DFT results

| Compound | Space group | Theory | Result |
|---|---|---|---|
| Pb2O3 (lead sesquioxide) | #167 | r2SCAN+SOC | spin splitting of the valence band 0.00 meV; valence-band linear Rashba/Dresselhaus spin-splitting coefficient 0.00 eV Å; spin-splitting energy ΔE (CB) 0.00 meV; conduction band spin splitting parameter α_c 0.00 eV Å |
| ScF3 (scandium fluoride) | #191 | r2SCAN+SOC | spin splitting of the valence band 0.00 meV; valence-band linear Rashba/Dresselhaus spin-splitting coefficient 0.00 eV Å; spin-splitting energy ΔE (CB) 0.00 meV; conduction band spin splitting parameter α_c 0.00 eV Å |
| CdO (cadmium oxide) | #194 | r2SCAN+SOC | spin splitting of the valence band 0.00 meV; valence-band linear Rashba/Dresselhaus spin-splitting coefficient 0.00 eV Å; spin-splitting energy ΔE (CB) 0.00 meV; conduction band spin splitting parameter α_c 0.00 eV Å |
| C14H12Br2N2Pb | #15 | r2SCAN+SOC | spin splitting of the valence band 0.00 meV; valence-band linear Rashba/Dresselhaus spin-splitting coefficient 0.00 eV Å; spin-splitting energy ΔE (CB) 0.00 meV; conduction band spin splitting parameter α_c 0.00 eV Å |
| Sr3B2S6 | #12 | r2SCAN+SOC | spin splitting of the valence band 0.00 meV; valence-band linear Rashba/Dresselhaus spin-splitting coefficient 0.00 eV Å; spin-splitting energy ΔE (CB) 0.00 meV; conduction band spin splitting parameter α_c 0.00 eV Å |
| C17H16INO2 | #4 | r2SCAN+SOC | spin splitting of the valence band 3 meV; spin-splitting energy ΔE (CB) 0.00 meV |
| Rb2Te2O7 | #55 | r2SCAN+SOC | spin splitting of the valence band 0.00 meV; valence-band linear Rashba/Dresselhaus spin-splitting coefficient 0.00 eV Å; spin-splitting energy ΔE (CB) 0.00 meV; conduction band spin splitting parameter α_c 0.00 eV Å |
| V2Te2O9 | #14 | r2SCAN+SOC | spin splitting of the valence band 0.00 meV; valence-band linear Rashba/Dresselhaus spin-splitting coefficient 0.00 eV Å; spin-splitting energy ΔE (CB) 0.00 meV; conduction band spin splitting parameter α_c 0.00 eV Å |
| PtTiO4 | #109 | r2SCAN+SOC | spin splitting of the valence band 14 meV; spin-splitting energy ΔE (CB) 2 meV |
| CsTlSbF5 | #63 | r2SCAN+SOC | spin splitting of the valence band 0.00 meV; valence-band linear Rashba/Dresselhaus spin-splitting coefficient 0.00 eV Å; spin-splitting energy ΔE (CB) 0.00 meV; conduction band spin splitting parameter α_c 0.00 eV Å |
| C5H5NOS | Pna21 | r2SCAN+SOC | spin splitting of the valence band 0.00 meV; spin-splitting energy ΔE (CB) 0.00 meV |
| CsKHfSe3 | #15 | r2SCAN+SOC | spin splitting of the valence band 0.00 meV; valence-band linear Rashba/Dresselhaus spin-splitting coefficient 0.00 eV Å; spin-splitting energy ΔE (CB) 0.00 meV; conduction band spin splitting parameter α_c 0.00 eV Å |
| CaAg6Cl8 | #147 | r2SCAN+SOC | spin splitting of the valence band 0.00 meV; valence-band linear Rashba/Dresselhaus spin-splitting coefficient 0.00 eV Å; spin-splitting energy ΔE (CB) 0.00 meV; conduction band spin splitting parameter α_c 0.00 eV Å |
| alpha-SnS | Pnma | r2SCAN+SOC | spin splitting of the valence band 0.00 meV; valence-band linear Rashba/Dresselhaus spin-splitting coefficient 0.00 eV Å; spin-splitting energy ΔE (CB) 0.00 meV; conduction band spin splitting parameter α_c 0.00 eV Å |
| LaYO2(O2) | #8 | r2SCAN+SOC | spin splitting of the valence band 4 meV; valence-band linear Rashba/Dresselhaus spin-splitting coefficient 0.05 eV Å; spin-splitting energy ΔE (CB) 3 meV |
| gamma-lithium boron nitride | - | r2SCAN+SOC | spin splitting of the valence band 0.00 meV; valence-band linear Rashba/Dresselhaus spin-splitting coefficient 0.00 eV Å; spin-splitting energy ΔE (CB) 0.00 meV; conduction band spin splitting parameter α_c 0.00 eV Å |